[LC-ωPBE-D3(BJ)/SMD//B3LYP-D4 with no outer waters] aqueous conversion of [NbO(H2PO4)2(OH)(H2O)2] (distorted octahedral, singlet, ligand bound by 2 phosphoryl O, protonated at phosphoryl O ×4) to [NbO(H2PO4)(H3PO4)(OH)2(H2O)] (octahedral, singlet, ligand bound by 2 phosphoryl O, protonated at phosphoryl O ×5), balanced by liquid water; ligand, in any protonation state: phosphate (remark: not checked against measurements): ΔG° at 25 °C = 4.8 kJ mol⁻¹
[ωB97M-V/SMD//B3LYP-D4 with no outer waters] aqueous conversion of [Ba(C5H7O2)(H2O)7]⁺ (distorted capped square antiprismatic, singlet, ligand bound by 2 carbonyl O) to [Ba(C5H7O2)(H2O)6]⁺ (dodecahedral, singlet, ligand bound by 2 carbonyl O), balanced by liquid water; ligand, in any protonation state: acetylacetonate (remark: not checked against measurements): ΔG° at 25 °C = -6.3 kJ mol⁻¹
[ωB97M-V/SMD//B3LYP-D4 with no outer waters] aqueous conversion of [Ta(C6H4O2)2(OH)(H2O)2] (pentagonal bipyramidal, singlet, ligand bound by 4 phenolic O) to [Ta(C6H4O2)(C6H5O2)(OH)2(H2O)] (octahedral, singlet, ligand bound by 3 phenolic O, protonated at phenolic O), balanced by liquid water; ligand, in any protonation state: catecholate (remark: not checked against measurements): ΔG° at 25 °C = -3.5 kJ mol⁻¹
[LC-ωPBE-D3(BJ)/SMD//B3LYP-D4 with no outer waters] aqueous conversion of [TiO(C2H6O2)(H2O)3]²⁺ (distorted octahedral, singlet, ligand bound by 2 alcohol OH, protonated at coordinated alcohol O ×2) to [Ti(C2H5O2)(OH)(H2O)3]²⁺ (octahedral, singlet, ligand bound by 1 alcohol O and 1 alcohol OH, protonated at coordinated alcohol O), balanced by liquid water; ligand, in any protonation state: ethylene glycol (remark: not checked against measurements): ΔG° at 25 °C = 8.4 kJ mol⁻¹
[PBE0-D3(BJ)/SMD//B3LYP-D4 with no outer waters] aqueous conversion of [Sc(C10H12N2O8)(H2O)]⁻ (distorted pentagonal bipyramidal, singlet, ligand bound by 2 amine N and 4 carboxyl O) to [Sc(C10H12N2O8)(H2O)2]⁻ (dodecahedral, singlet, ligand bound by 2 amine N and 4 carboxyl O), balanced by liquid water; ligand, in any protonation state: ethylenediaminetetraacetate (remark: not checked against measurements): ΔG° at 25 °C = 12.6 kJ mol⁻¹
[LC-ωPBE-D3(BJ)/SMD//B3LYP-D4 with no outer waters] aqueous conversion of [Co(C7H3NO4)(H2O)3] (distorted octahedral, quartet, ligand bound by 2 carboxyl O and 1 ring N) to [Co(C7H3NO4)(H2O)4] (octahedral, quartet, ligand bound by 1 carboxyl O and 1 ring N), balanced by liquid water; ligand, in any protonation state: dipicolinate (remark: not checked against measurements): ΔG° at 25 °C = 23.0 kJ mol⁻¹
[r2SCAN-D4/SMD//B3LYP-D4 with no outer waters] aqueous conversion of [Cu(C2H4NO2)(H2O)] (distorted T-shaped, singlet, ligand bound by 1 O on N and 1 carbonyl O, protonated at amide N) to [Cu(C2H4NO2)(H2O)] (linear, singlet, ligand bound by 1 amide N, protonated at O on N), ligand, in any protonation state: acetohydroxamate (remark: not checked against measurements): ΔG° at 25 °C = -1.4 kJ mol⁻¹
[r2SCAN-D4/SMD//B3LYP-D4 with no outer waters] the aqueous conversion of [Sc(NO3)(OH)(H2O)4]⁺ (distorted pentagonal bipyramidal, singlet, ligand bound by 2 O) to [Sc(NO3)(OH)(H2O)5]⁺ (dodecahedral, singlet, ligand bound by 2 O), balanced by liquid water; ligand, in any protonation state: nitrate (remark: not checked against measurements): ΔG° at 25 °C = 14.9 kJ mol⁻¹
[LC-ωPBE-D3(BJ)/SMD//B3LYP-D4 with no outer waters] aqueous conversion of [Ti(C3H2O4)2(OH)(H2O)]⁻ (octahedral, singlet, ligand bound by 4 carboxyl O) to [Ti(C3H2O4)2(OH)]⁻ (square pyramidal, singlet, ligand bound by 4 carboxyl O), balanced by liquid water; ligand, in any protonation state: malonate (remark: not checked against measurements): ΔG° at 25 °C = 9.5 kJ mol⁻¹
[LC-ωPBE-D3(BJ)/SMD//B3LYP-D4 with no outer waters] aqueous conversion of [Pb(C3H4N2)2(H2O)2]²⁺ (distorted seesaw, singlet, ligand bound by 2 ring N, protonated at ring N ×2) to [Pb(C3H4N2)2(H2O)]²⁺ (trigonal pyramidal, singlet, ligand bound by 2 ring N, protonated at ring N ×2), balanced by liquid water; ligand, in any protonation state: imidazole (remark: not checked against measurements): ΔG° at 25 °C = -4.5 kJ mol⁻¹
[PBE0-D3(BJ)/SMD//B3LYP-D4 with no outer waters] aqueous conversion of [MoO2(C2HO4)2(C2O4)]²⁻ (distorted octahedral, singlet, ligand bound by 4 carboxyl O, protonated at carboxyl O ×2) to [MoO(C2O4)3]²⁻ (pentagonal bipyramidal, singlet, ligand bound by 6 carboxyl O), balanced by liquid water; ligand, in any protonation state: oxalate (remark: not checked against measurements): ΔG° at 25 °C = 14.0 kJ mol⁻¹
[r2SCAN-D4/SMD//B3LYP-D4 with no outer waters] aqueous conversion of [Zr(C9H6NO)(OH)3(H2O)] (distorted octahedral, singlet, ligand bound by 1 phenolic O and 1 ring N) to [Zr(C9H7NO)(OH)4(H2O)] (octahedral, singlet, ligand bound by 1 phenolic O, protonated at ring N), balanced by liquid water; ligand, in any protonation state: 8-hydroxyquinolinate (remark: not checked against measurements): ΔG° at 25 °C = 21.6 kJ mol⁻¹